formula  space group  system  functional  remark  result
Cu2TlSe2O10  C2/m  +1.5% biaxial strain in the (001) plane  LDA  -  computed band gap Eg 0.00 eV
Hf3Nb2Ga3  P63/mcm, hexagonal  -  GGA-PBE  doubtful: it includes the strain energy of another functional's geometry  formation enthalpy -0.42 eV per atom
B2NAs  Pm  +1.5% shear strain between [001] and [010]  AM05  -  N(E) within ~0.4 eV of EF 0.123 states/eV per atom
CrTiN2  P4/mmm, tetragonal  -2% [001] uniaxial strain  GGA-PBE  -  net magnetization 0.61 Bohr magnetons per atom
SnTi4C3Ge2  P3m1, trigonal  -  r²SCAN  -  N(E) within ~0.2 eV of EF 0.456 states/eV per atom
FeCoZnSi  F-43m, cubic  -  PET-OMat-S (machine-learned potential)  without LO-TO splitting  highest optical phonon frequency at Γ 272 cm⁻¹
WNb3  P2/m, monoclinic  -  GGA-PBE  -  N(E) within ~0.2 eV of EF 1.049 states/eV per atom; mean Fermi velocity ⟨vF⟩ 4.840 10⁵ m/s
GeSi2  C2/m, monoclinic  -1.5% biaxial strain parallel to (001)  SevenNet-0 (machine-learned potential)  -  mean atomic volume 21.0 A^3/atom
monoclinic BaBiO3  C2/m  +2.25% shear strain between [010] and [001]  LDA  doubtful  N(E) within ~0.2 eV of EF 0.045 states/eV per atom
Tl2NiAsO4  P21  -  PBE+U  -  maximum site-projected spin moment 1.010 μB
Ti12BCSi4  P-62m, hexagonal  +1.6% biaxial strain parallel to (0001)  GGA-PBE  -  lattice parameter a 6.866 Å; lattice parameter c 6.499 Å; D_calc 4.440 g/cm^3; average distance from each atom to its closest neighbor 2.488 Å; smallest first-neighbour distance of silicon 2.651 Å; first-shell Si bond distance (max.) 2.681 Å
AlLuO3  P21/m, monoclinic  -  MACE-MPA-0+D3(BJ) (machine-learned potential)  -  mean atomic volume 11.2 A^3/atom